DFT results

Crystal  Space group  Functional  Result
diantimony trioxide  P212121  r2SCAN meta-GGA  G 18 GPa; Young modulus 38 GPa
Ag3GaSnO5  Cmc21  r2SCAN+rVV10  mass per unit volume 7.41 g/cm3; E_hull (compound itself excluded from the hull) 45 meV/atom; cohesive energy 4.20 eV per atom